Simulation summary

With r2SCAN+rVV10, we obtain for HgZnSnGeP4 (I-4) a shallow-donor binding energy in the hydrogenic effective-mass approximation of 5.0 meV, an effective Bohr radius of a hydrogenic donor of 97.5 Å and a static dielectric constant for point-charge screening of 14.7. With r2SCAN+rVV10, we obtain for AlBeZnHgCuTe$_{5}$ (C2) a shallow-donor binding energy in the hydrogenic effective-mass approximation of 20.4 meV, an effective Bohr radius of a hydrogenic donor of 29.7 Å and a static dielectric constant for point-charge screening of 11.8.